DFT results

clean Co(0001), surface Co atom (bonded to 9 Co, and to 2 C of the adsorbate; 0.2 Å above the adsorbate-free surface's top heavy atom) beside intact adsorbed acetylacetone (enol), surface concentration Γ = 1.19 nm⁻²; r2SCAN ΔSCF on r2SCAN+rVV10 geometries (remark: its lab check passed, but had no case like this; its calibration, in a metal, may not carry over; about the mean of a spin-split line); Co 2p3/2 BE (vs. EF, one-point calibration to experiment) 778.35 eV
adsorbate-free (111) surface of CoSi2 with Si/Co/Si as its top three atomic layers, surface Co atom (bonded to 6 Si, and to S of the adsorbate; level with the adsorbate-free surface's top heavy atom) beside reacted SF6 (split into F3S (on Co) and 3 × F (on Si)), surface concentration Γ = 0.91 nm⁻²; PBEsol ΔSCF on r2SCAN+rVV10 geometries (remark: its lab check passed, but had no case like this; its calibration, in a metal, may not carry over; other products may be lower); Co 2p3/2 BE (vs. EF, one-point calibration to experiment) 779.38 eV